First-principles data

HSE06 (partly with r²SCAN force constants) + T-matrix and Boltzmann transport predicts that the Sb_As defect in cubic gallium arsenide (uncharged) (remark: the same calculation in r2SCAN missed its lab check) has a threshold defect concentration (lowering the lattice thermal conductivity at 300 K by 10%) of 4.4e+19 cm⁻³ and a threshold defect concentration (lowering the lattice thermal conductivity at 300 K by 50%) of 7.7e+20 cm⁻³.